the reactant complex of the gas-phase ligand exchange Nb(CH3)F4 + Al(CH3)3 → Nb(CH3)2F3 + Al(CH3)2F, singlet; ωB97X-D3(BJ); S − ΣS(free reactants) at 298 K, 1 bar: -162.9 J/(mol K); sum of Hirshfeld atomic charges Σq over the fragment from reactant 1: 0.24 e
amorphous form of GaF3, reaction Ga(C2H5)2* + F* → Ga vacancy + GaF(C2H5)2(g) at a top Ga atom (originally bonded to 5 F), surface unit cell of 1.39 nm²; r2SCAN+rVV10 (remark: not checked against measurements; a state may be metastable; one site of one small amorphous model); ΔE_des of the etch product: 2.60 eV
amorphous oxide of In and Zn in the atomic ratio 2:1, O atom (bonded to 4 In at 2.11 to 2.32 Å), quenched sample no. 6, free of defects; HSE06 on r2SCAN geometries (remark: such values missed their lab check; a learned potential made the glass); ¹⁷O NMR quadrupolar coupling parameter C_Q: 2.93 MHz
porous organosilicate glass (SiCOH) with a CH3:Si ratio of 2:3 (Si27C18O45H54 model), reaction Si-CH3 + HBr → Si-Br + CH4 of one molecule with one Si-CH3 bond, attack on Si bonded to 3 O and 1 C, cleaving one typical 1.84 Å bond to C that carries 3 H and 1 Si, at 110°, 111° and 111° to that bond; r2SCAN+rVV10 (remark: not checked against measurements; the glass is a bond-switching model); E(pre-reaction complex) − E(empty glass) − E(free molecule): -0.38 eV
W(CO)6 on the bare palladium (111) surface, coverage 0.95 × 10¹⁴ cm⁻², molecular state; rev-vdW-DF2 (remark: at best metastable, as a reacted form is lower in r2SCAN+rVV10); shortest bond from adsorbate W to surface Pd: 2.83 Å
Ge-Ge bond cleavage in Ge(GeH3)(OH)2-GeH3 (a cluster model of germanium) by HF2⁻ in aqueous solution, 1 extra explicit H2O, etchant concentration 1 mol/L, stepwise via adduct; LC-ωPBE-D3(BJ)/SMD//B3LYP-D4 (remark: this method missed its lab check; with so few waters the separated reactants lie too high, so the etchant seems too reactive); Gibbs energy change ΔG for forming the prereaction complex from the separated reactants at 25 °C: 21.1 kJ/mol; first transition-state free energy referenced to the reactants at infinite separation (germanium–fluorine bond formation, 25 °C): 61.4 kJ/mol; relative free energy ΔG of the adduct IM1 at 25 °C (separated reactants taken as zero): 42.8 kJ/mol; ΔG(separated reactants → TS2) for Ge–Ge bond cleavage at 25 °C: 131.5 kJ/mol; Gibbs free energy change at 25 °C from the separated reactants to the second intermediate, with the bond broken and a new group bonded to the central atom: 130.0 kJ/mol; free energy of the third transition state (2 hydrogen transfers) relative to the isolated reactants at 25 °C: 128.4 kJ/mol
Ge-Ge oxidation in GeH(GeH3)(SiH3)-GeH3 (SiGe model cluster) by H2O2(aq), 3 extra explicit waters, c(etchant) = 1 mol/L, oxidation in one step; LC-ωPBE-D3(BJ)/SMD//B3LYP-D4 (remark: this method missed its lab check; ωB97M-V's barriers for Ge and SiGe are far above those from measured etch rates); log10(k_Eyring/s⁻¹) per bond at 25 °C with 1 mol/L etchant: -21.8
GaN (0001) slab carrying 0.75 Cl per top Ga, ligand transfer Cl* + Hhfac → hfac* + HCl, which hands hfac to a top Ga atom (originally bonded to 3 N and 2 Cl), surface unit cell of 1.05 nm²; rev-vdW-DF2//r2SCAN+rVV10 (remark: r2SCAN+rVV10 missed its lab check on barriers; a higher saddle may lie on the way; a lower path may exist; the polar slab has an unscreened field); activation energy from the adsorbed state: 1.65 eV; relative energy of the transition state, with the separated reactants as zero: 1.24 eV
reaction Ru(acac)2(CO)2* → Ru(acac)(CO)2* + acac* on Al-terminated RuAl(100) precovered with 11.2 H per nm², 1.61 nm² cell, acac: acetylacetonate; harmonic transition-state theory on rev-vdW-DF2 (remark: this method missed its lab check on clean surfaces' barriers; any barrier to entering the layer is left out; the saddle is mainly another motion than the bond's breaking; may be too fast, as any rise to the separated fragments isn't counted); common logarithm of the reaction probability per surface collision from the gas phase at 300 °C, layer blocking not included: 0.0
amorphous In-Ga-Zn oxide (In:Ga:Zn = 1:1:2), Ga atom (bonded to 4 O; 2.80 Å from the defect) at interstitial H (charge +1; as a hydroxyl; nearest metals Zn at 2.3 Å, Zn at 2.4 Å, Ga at 2.8 Å, Zn at 3.1 Å and Ga at 3.2 Å); DFT-r2SCAN (remark: not checked against measurements; a learned potential made the glass; without the cell's charged background, about 0.2 eV higher per unit of positive charge; with the core hole its sign may differ); initial-state ΔBE(Ga 1s) vs. the Ga mean in the defect-free film: 0.28 eV; Ga 1s binding energy shift without final-state effects, relative to the same atom in the absence of the defect: -0.08 eV
monoclinic gallium oxide, complex formed by a magnesium dopant on a gallium site and an iron dopant on a gallium site, energetically preferred configuration in each charge state; DFT-HSE06 (remark: not checked against measurements); Ω_rel at q = 0: 1.8 Å³
CF4 on the fluorinated (111) surface of bixbyite In2O3 carrying 3.4 bridging F atoms per nm², coverage 0.56 × 10¹⁴ cm⁻², molecular state; r2SCAN+rVV10; adsorption-induced deformation energy of the surface: 0.00 eV; deformation energy of the adsorbate: 0.01 eV; interaction energy (E_int) of the distorted fragments, adsorbate and surface: -0.42 eV; nonlocal dispersion contribution to the adsorption energy: -0.23 eV; ΔE_ZPE on adsorption: 0.01 eV; maximum harmonic frequency of the adsorbate: 1284 cm^-1
CH4 adsorbed on Si-terminated PtSi(011) (axes b < a < c) precovered with 3.8 CH3 per nm², 1.58 nm² surface supercell; rev-vdW-DF2 (remark: this method missed its lab check on clean surfaces); adsorption energy (negative values indicate binding): -0.17 eV; change in adsorption energy relative to the clean surface (positive = weaker binding): -0.03 eV
product complex of the gas-phase ligand exchange ScCp2Cl + GeH4 → ScHCp2 + GeH3Cl, spin singlet; ωB97X-D3(BJ); distance between the Ge and Cl atoms that become bonded in the reaction: 2.27 Å; Mayer bond order for the germanium–chlorine bond established in the course of the reaction: 0.82
amorphous oxide of In and Zn in the atomic ratio 5:1, In atom (bonded to 5 O at 2.04 to 2.24 Å), quenched sample no. 4, free of defects; HSE06 on r2SCAN geometries (remark: such values missed their lab check, which had only other elements; a learned potential made the glass); ¹¹⁵In NQCC (C_Q): 99 MHz
PFO(ads) → PF(ads) + O(ads) on the Pt(111) surface; harmonic transition-state theory on r2SCAN+rVV10//rev-vdW-DF2 (remark: the same calculation in rev-vdW-DF2 missed its lab check on barriers); 200 °C forward rate constant, log10(k/s⁻¹): -7.9; 300 °C forward rate constant, log10(k/s⁻¹): -4.3; 400 °C forward rate constant, log10(k/s⁻¹): -1.7; log10 of the backward rate constant in site⁻¹ s⁻¹ at 300 °C and unit coverages: 0.9